At the r²SCAN on HSE06 geometries level, aluminum-site lanthanum neighboring an oxygen interstitial in alpha-alumina (charge +2, spin 1, about C1 symmetry, nucleus: O with 3 Al at 1.85 to 1.95 Å and 1 La at 2.54 Å, 6.03 Å from the atom with the most spin) (remark: in a test radical the isotropic part was over 25% off the all-electron value) shows an isotropic part of the ¹⁷O hyperfine tensor of -9.99 MHz and a ¹⁷O anisotropic hfi parameter (A∥ − a)/2 of -6.37 MHz. At the r²SCAN molecular dynamics level, the recoil ejection of Ti from the surface of bare TiN(111), ending in Ti (outermost Ti atom with 3 Ti-N bonds to the surface, 7.34 eV recoil along the outward surface normal, 0.93 nm² cell, 0 K, single trajectory) shows a restoring force F acting on the recoiling Ti atom at 93.53 fs of 1.12 eV/Å, a restoring force F acting on the recoiling Ti atom at 113.18 fs of 0.73 eV/Å and a restoring force F acting on the recoiling Ti atom at 138.44 fs of 0.45 eV/Å. According to optB88-vdW//rev-vdW-DF2, c-[CH(Si)CHCHCHCH] adsorbed on Mo₅Si₃(110) with Si termination (remark: the same calculation in rev-vdW-DF2 missed its lab check; some starts fell apart, so it may be short-lived) has a formation energy relative to SiH₄(g), CH₄(g) and H₂(g) of 4.79 eV. According to rev-vdW-DF2//r²SCAN+rVV10, the etch step (*Ge)SiF3 + HF(g) + H2O(g) → *GeH + H2O(g) + SiF4(g) (HF breaking the last Si-Ge back bond, with H2O as the proton's relay) on Ge(111), with one H on each top Ge atom (1.25 nm² cell) (remark: not checked against measurements) has a coadsorption energy E_coads of both reactant molecules (negative = bound) of -0.75 eV.